DFT results

tugarinovite (molybdenum(IV) oxide); HSE06 hybrid DFT; calculated bandgap energy 0.59 eV
InSiAsO6 (space group P312, trigonal); r2SCAN+rVV10; ρ_calc 5.86 g/cm^3; energy relative to competing phases 6 meV/atom; atomization energy per atom 5.19 eV/atom
Ta3O7I (space group Cmcm), Zr on Ta's site; a hydrogen-like model (on r2SCAN+rVV10's band mass) (remark: a hydrogen-like estimate); dopant acceptor ionization energy EA − EV 0.00 eV; ionisation energy of the defect's deepest level with respect to the closer band edge 0.00 eV
Zr5Se4 (space group I4/m, tetragonal); r2SCAN meta-GGA; formation enthalpy -1.28 eV/atom
KPd5Ge3 (space group Cmcm); r2SCAN meta-GGA; ρ_calc 7.83 g/cm^3; energy relative to competing phases 47 meV/atom; atomization energy per atom 4.12 eV/atom; DOS at EF 0.38 per eV per atom
Au3Ti8N6 (space group R-3m), no spin; r2SCAN meta-GGA; V/N 11.8 Å³/atom
Sr2La2O5 (space group R-3m); r2SCAN meta-GGA; V/N 17.0 Å³/atom
magnesium metastannate (MgSnO3) (space group P-31c, trigonal); r2SCAN meta-GGA; formation enthalpy -2.22 eV/atom
Mg22Ti6O27 (space group Cmmm); r2SCAN meta-GGA (remark: the magnetic order is undecided); maximum local magnetic moment 0.06 μ_B; Js 0.01 T; magnitude of the spin polarisation of the Fermi-level density of states 23 %; E(lowest non-FM order) − E(FM) 1 meV per magnetic atom
olivine-type Mg2SiSe4; r2SCAN+rVV10; calculated minimum direct energy gap 2.57 eV
LiVO3 (space group P21/c); r2SCAN+U; bulk modulus 46 GPa
AlFeO3 (space group R-3, rhombohedral); HSE06 hybrid DFT; calculated minimum direct energy gap 3.54 eV; ρ_calc 4.67 g/cm^3; energy relative to competing phases 38 meV/atom
La2PF2 (space group P-3m1, trigonal); GGA-PBEsol; calculated bandgap energy 0.00 eV
lithium indate (LiInO2) (space group R-3m, rhombohedral); r2SCAN meta-GGA; V/N 10.9 Å³/atom
Ga2Os4Hf3 (space group I4/mmm, tetragonal); r2SCAN meta-GGA; V/N 16.1 Å³/atom
AuAg24Sr7F48 (space group Cmm2, orthorhombic); HSE06 hybrid DFT; calculated bandgap energy 0.28 eV
CaBaCsH3S (space group P4/nmm, tetragonal); r2SCAN meta-GGA; shear modulus G 17 GPa; modulus of elasticity 41 GPa
Mg4PoSe3 (space group C2/m, monoclinic); r2SCAN meta-GGA; formation enthalpy -1.23 eV/atom
Rh2CaO4 (space group Pnma, orthorhombic); HSE06 hybrid DFT; formation enthalpy -1.61 eV/atom
GaPt (space group Pnma, orthorhombic); r2SCAN meta-GGA; ρ_calc 13.17 g/cm^3; energy relative to competing phases -72 meV/atom; atomization energy per atom 4.97 eV/atom; DOS at EF 0.25 per eV per atom
Ag2S (space group P212121), (111) surface; r2SCAN meta-GGA; r2SCAN-calculated energy of nondissociative adsorption of H2 -0.07 eV
Rb4Ta5W10N20 (space group Pmm2); r2SCAN+rVV10; formation enthalpy -0.81 eV/atom
Mn11Sb2O14 (space group R-3m, rhombohedral); r2SCAN+U; maximum local magnetic moment 4.27 μ_B; Js 0.00 T; E(lowest non-FM order) − E(FM) -95 meV per magnetic atom
AlInSb2 (space group P-4m2, tetragonal); r2SCAN+rVV10; magnetic moment 0.00 μB/atom